Q: What does r²SCAN give for a (11-21)-oriented CrHfAs surface (P-62m)?
A: The surface energy σ is 1.5 J m⁻².

Q: What does r²SCAN give for a (02-21)-oriented Be5B12 surface (R3m)?
A: The surface energy σ is 1.8 J m⁻².

Task: estimate the r²SCAN result for a (102)-oriented chalcopyrite copper aluminium disulphide surface.
Answer: surface energy σ 0.7 J m⁻²

Q: What does r²SCAN+rVV10 give for a (101)-oriented AuAs3 surface (I-42d)?
A: The surface energy σ is 0.4 J m⁻².